Calculated properties

With r2SCAN, we obtain for C5 Nb5 Ti1 (C2/m) a formation energy of -0.72 eV/atom.